First-principles data

SnInCu6 (P4/mmm), 1 + 1 superlattice; vdW-DF3-opt1; cell volume per atom 14 Å³/atom
ZrHfCS (P-6m2); PET-OMAD-S (machine-learned potential); cell volume per atom 15 Å³/atom
Ru2P2SeS (P-1), 4 + 4 superlattice; r2SCAN meta-GGA; cell volume per atom 16 Å³/atom
Ce3CaS4 (Cmmm); DFT (PBEsol); cell volume per atom 22 Å³/atom
Al2Ga2PAs3 (Pmm2); HSE06 hybrid DFT; cell volume per atom 22 Å³/atom
SnInTi6 (Pmm2), 1 + 1 superlattice; DFT (PBEsol); cell volume per atom 17 Å³/atom
B2 PdAl (Pm-3m); r2SCAN meta-GGA; cell volume per atom 14 Å³/atom
Pd2Pt2WMo (Pmm2), 1 + 1 superlattice; DFT (PBEsol); cell volume per atom 15 Å³/atom